{"compound": "PbZn2CdSSe3", "space_group": "Pmm2", "method": "DFT (PBEsol)", "remark": "doubtful", "electron effective mass m* [m_0]": 0.61}
{"compound": "Ru2IrCo4", "space_group": "R3m", "method": "vdW-DF-C09", "DOS within ~0.2 eV of EF [states/eV per atom]": 1.306, "spin polarization near the Fermi level [%]": -23.21, "highest spin magnetic moment among all atomic sites [μB]": 1.490}
{"compound": "rubidium manganese oxide (Rb2Mn3O4)", "space_group": "P-1", "system": "iron on the manganese site (site 2 of 2), 1 out of 12", "method": "r²SCAN+rVV10", "remark": "not the ground state", "total magnetization of the cell [μB]": 59, "highest spin magnetic moment among all atomic sites [μB]": 4.171}
{"compound": "potassium sodium carbide (KNaC2)", "space_group": "Pnma", "system": "(010) surface plane, 13.6 Å thick", "method": "N12-SX", "calculated energy gap [eV]": 4.42}
{"compound": "magnesium scandium selenide (Mg4ScSe5)", "space_group": "I4/mmm", "method": "PET-OMat-S (machine-learned potential)", "volume per atom [A^3/atom]": 20.9}
{"compound": "La-Hf-Ir compound LaHf2Ir2", "space_group": "I4/mmm", "system": "neutral iridium vacancy, 25-atom cell, μi = μi(pure element)", "method": "DFT (r2SCAN)", "formation energy E_f [eV]": 4.35}
{"compound": "CuAu-ordered CuInS2", "space_group": "P-4m2", "system": "bismuth on the sulfur site, 1 out of 16", "method": "DFT (PBEsol)", "substitution energy [eV]": 2.26}
{"compound": "heterogenite-3R (HCoO2)", "system": "(11-20) surface plane, 11.4 Å thick", "method": "DFT (r2SCAN)", "surface energy σ [J/m2]": 1.79}
{"compound": "CsPH", "space_group": "P1", "system": "potassium on the cesium site (10-fold site), 1 out of 12", "method": "DFT (r2SCAN)", "calculated largest Eg near the Fermi energy [eV]": 2.179, "calculated E_LUMO − E_HOMO [eV]": 2.179}
{"compound": "tin germanide (SnGe2)", "space_group": "I-4m2", "method": "hybrid DFT (HSE06)", "remark": "doubtful: it includes the strain energy of another functional's geometry", "formation energy [eV/atom]": 0.05}
{"compound": "Ti-Cu compound TiCu8", "space_group": "I4/mmm", "system": "(110) surface plane, 10.9 Å thick", "method": "DFT-LDA", "DOS within ~0.2 eV of EF [states/eV per atom]": 0.766}
{"compound": "La-Y-Os compound LaYOs4", "space_group": "F-43m", "system": "neutral yttrium vacancy, cell size N_atoms = 48", "method": "r²SCAN+SOC", "DOS within ~0.4 eV of EF [states/eV per atom]": 1.015}
{"compound": "Zr4AsN3", "space_group": "Pm-3m", "method": "DFT (r2SCAN)", "DOS within ~0.4 eV of EF [states/eV per atom]": 0.395, "frequency of the highest optical mode at Γ in the computed cell [1/cm]": 432.0}
{"compound": "Mo-Ir-Co compound MoIr3Co2", "space_group": "P-1", "method": "DFT (r2SCAN)", "remark": "doubtful", "shear modulus (VRH average) [GPa]": 152.9, "Hill-averaged Young's modulus [GPa]": 389.6, "Poisson's ratio (Voigt–Reuss–Hill average)": 0.274, "polycrystalline longitudinal sound velocity [km/s]": 5.493, "transverse sound velocity vt of the polycrystalline aggregate [km/s]": 3.064, "Debye characteristic temperature from elastic data [K]": 427.2}
{"compound": "Nb-Cr compound Nb3Cr", "space_group": "Fm-3m", "method": "DFT-LDA", "DOS within ~0.4 eV of EF [states/eV per atom]": 1.326}
{"compound": "cesium cobalt sulfide (CsCo2S2)", "space_group": "I4/mmm", "system": "(101) surface plane, 7.1 Å thick", "method": "DFT (PBEsol)", "surface energy σ [J/m2]": 0.54}